glassy InGaZnO4, In atom (bonded to 5 O and 1 H; to 5 O without the defect; 1.79 Å from the defect) at interstitial H (charge -1; as H on metal; nearest metals Zn at 1.7 Å, In at 1.8 Å, Zn at 2.8 Å, In at 2.8 Å and Ga at 2.9 Å) | r2SCAN meta-GGA (remark: not checked against measurements; a learned potential made the glass; usually not the lowest form at this charge; without the cell's charged background, about 0.2 eV higher per unit of positive charge; with the core hole its sign may differ) | In 1s binding energy shift in the initial-state approximation, relative to the In mean in the pristine film -0.08 eV | initial-state contribution to the In 1s binding energy shift, referenced to the same atom with no defect present -0.19 eV
glassy In2O3, In atom (bonded to 5 O; 3.97 Å from the defect) at interstitial H (charge -1; as a hydroxyl; nearest metals In at 2.6 Å, In at 2.7 Å, In at 2.7 Å, In at 2.8 Å and In at 2.9 Å) | r2SCAN meta-GGA (remark: not checked against measurements; a learned potential made the glass; it may ionize in a larger cell; metals trap two of the electrons, and in HSE06 such forms are almost never as stable as charge +1; without the cell's charged background, about 0.2 eV higher per unit of positive charge; with the core hole its sign may differ) | In 1s binding energy shift in the initial-state approximation, relative to the In mean in the pristine film 0.25 eV | initial-state contribution to the In 1s binding energy shift, referenced to the same atom with no defect present -0.01 eV
amorphous In-Ga mixed oxide with a molar In-to-Ga ratio of 2:1, In atom (bonded to 4 O; 3.78 Å from the defect) at interstitial H (charge -1; as H on metal; nearest metals Ga at 1.8 Å, In at 1.8 Å, In at 2.9 Å, Ga at 3.0 Å and Ga at 3.3 Å) | r2SCAN meta-GGA (remark: not checked against measurements; a learned potential made the glass; usually not the lowest form at this charge; without the cell's charged background, about 0.2 eV higher per unit of positive charge; with the core hole its sign may differ) | In 1s binding energy shift in the initial-state approximation, relative to the In mean in the pristine film 0.33 eV | initial-state contribution to the In 1s binding energy shift, referenced to the same atom with no defect present 0.25 eV
amorphous phase of In-Ga-Zn-O with 4:1:1 cation stoichiometry, In atom (bonded to 6 O; to 5 O without the defect; 3.80 Å from the defect) at interstitial H (charge +1; as a hydroxyl; nearest metals Zn at 2.4 Å, In at 2.5 Å, In at 2.6 Å, In at 2.7 Å and In at 2.7 Å) | r2SCAN meta-GGA (remark: not checked against measurements; a learned potential made the glass; without the cell's charged background, about 0.2 eV higher per unit of positive charge; with the core hole its sign may differ) | In 1s binding energy shift in the initial-state approximation, relative to the In mean in the pristine film 0.07 eV | initial-state contribution to the In 1s binding energy shift, referenced to the same atom with no defect present -0.14 eV
amorphous In-Ga-Zn oxide (In:Ga:Zn = 3:1:2), In atom (bonded to 5 O; to 6 O without the defect; 2.45 Å from the defect) at an O vacancy (charge +2; the missing O was bonded to 4 In; nearest metals In at 2.0 Å, In at 2.3 Å, In at 2.4 Å, In at 2.4 Å and Ga at 3.3 Å) | r2SCAN meta-GGA (remark: not checked against measurements; a learned potential made the glass; includes a lasting rearrangement of the glass; without the cell's charged background, about 0.2 eV higher per unit of positive charge; with the core hole its sign may differ) | In 1s binding energy shift in the initial-state approximation, relative to the In mean in the pristine film 0.54 eV | initial-state contribution to the In 1s binding energy shift, referenced to the same atom with no defect present 0.32 eV
amorphous In-Ga-Zn oxide (In:Ga:Zn = 10:1:1), In atom (neighbours O at 2.08, 2.19, 2.23, 2.27 and 2.34 Å; H at 1.84 Å; nearest metal In at 3.25 Å; 1.84 Å from the defect) at interstitial H (charge -1; as H on metal; nearest metals In at 1.8 Å, In at 2.1 Å, In at 2.8 Å, In at 2.8 Å and In at 2.8 Å) | r2SCAN meta-GGA (remark: not checked against measurements; a learned potential made the glass; usually not the lowest form at this charge; without the cell's charged background, about 0.2 eV higher per unit of positive charge; with the core hole its sign may differ) | In 1s binding energy shift in the initial-state approximation, relative to the In mean in the pristine film 0.13 eV | initial-state contribution to the In 1s binding energy shift, referenced to the same atom with no defect present 0.04 eV
amorphous In-Zn mixed oxide with a molar In-to-Zn ratio of 1:3, In atom (bonded to 5 O; 3.98 Å from the defect) at interstitial H (charge -1; as H on metal; nearest metals In at 2.0 Å, In at 2.1 Å, Zn at 2.4 Å, Zn at 2.6 Å and Zn at 2.7 Å) | r2SCAN meta-GGA (remark: not checked against measurements; a learned potential made the glass; usually not the lowest form at this charge; without the cell's charged background, about 0.2 eV higher per unit of positive charge; with the core hole its sign may differ) | In 1s binding energy shift in the initial-state approximation, relative to the In mean in the pristine film -0.06 eV | initial-state contribution to the In 1s binding energy shift, referenced to the same atom with no defect present -0.07 eV
amorphous phase of In-Ga-Zn-O with 1:3:2 cation stoichiometry, In atom (bonded to 5 O; 3.21 Å from the defect) at interstitial H (charge -1; as H on metal; nearest metals In at 1.8 Å, Ga at 2.7 Å, Ga at 2.7 Å, Zn at 2.8 Å and Zn at 2.9 Å) | r2SCAN meta-GGA (remark: not checked against measurements; a learned potential made the glass; usually not the lowest form at this charge; without the cell's charged background, about 0.2 eV higher per unit of positive charge; with the core hole its sign may differ) | In 1s binding energy shift in the initial-state approximation, relative to the In mean in the pristine film 0.36 eV | initial-state contribution to the In 1s binding energy shift, referenced to the same atom with no defect present 0.04 eV